Computed values

At the r2SCAN molecular dynamics level, a PKA on the Si sublattice of disilicon dinitride oxide (sinoite-type, a > b > c, 3 N + 1 O coordinated site, 200 atoms, T = 0 K, PKA direction [-0.32 1 -0.84], 36° off the closest bond, passing 1.0 Å from the O atom 3.6 Å ahead, one run with a 61.6 eV recoil) shows a number of surviving N vacancies of 0.00, a number of surviving O vacancies of 0.00, a number of surviving Si vacancies of 0.00, a final count of defect atoms (interstitials + shifted atoms + antisites) of 2, a number of replacement atoms (excluding antisites) of 1 and a distance between the initial and final positions of the primary knock-on atom (PKA) of 2.9 angstrom.